First-principles data

PBEsol gives BaTiO$_{3}$ perovskite ((001) film at 0% biaxial strain, space group R3m, pseudocubic axes a ≤ b, single domain at 0 K and fixed strain) (remark: the same calculation in r2SCAN+rVV10 missed its lab check; the cell is polar, so this may be a frozen ferroelectric's response; r2SCAN+rVV10 missed a lab check of how strain shifts anatase's soft mode) a polarization induced by 1 MV/cm (normal to the film, in the softer sense) of 7.16 μC/cm² and an energy density stored at 1 MV/cm (normal to the film, in the softer sense) of 4.18 J/cm³. LDA gives the 4-formula-unit SrTiO$_{3}$ perovskite supercell with 1 La substituted for Sr and 1 Al for Ti (lowest arrangement found, (001) film at 0% biaxial strain, space group P1, pseudocubic axes a ≤ b, single domain at 0 K and fixed strain) (remark: the same calculation in r2SCAN+rVV10 missed its lab check; for one orientation of the dopants; the cell is polar, so this may be a frozen ferroelectric's response; r2SCAN+rVV10 missed a lab check of how strain shifts anatase's soft mode; omits the quantum motion that keeps real SrTiO3 non-polar) a polarization induced by 1 MV/cm (normal to the film, in the softer sense) of 4.73 μC/cm² and an energy density stored at 1 MV/cm (normal to the film, in the softer sense) of 2.36 J/cm³.